compound, case, theory, remark, shift of the onset of the O K-edge absorption (relative to the same atom without the defect) [eV], shift of the centroid of the O K-edge absorption (relative to the same atom without the defect) [eV]
amorphous form of InGaZnO4, "O atom (of a hydroxyl; neighbours Ga at 1.86 Å (which has 4 O), Zn at 2.04 Å (4 O), Zn at 2.48 Å (5 O); H at 0.985 Å; 0.99 Å from the defect) at interstitial H (charge +1; as a hydroxyl; nearest metals Zn at 2.3 Å, Ga at 2.5 Å, Zn at 2.6 Å, Ga at 2.7 Å and Zn at 3.4 Å)", r2SCAN with a full core hole, such values missed their lab check; a learned potential made the glass, 2.01, 0.79